- Ga4 Sn3 Sr11 in Fm-3m, No. 225: DFT-r2SCAN N(EF) including spin-orbit coupling 0.41 per eV per atom